r²SCAN+rVV10 predicts that a (101)-oriented Pb3GeS4 surface (I4/mmm) has a surface energy γ of 0.3 J m⁻².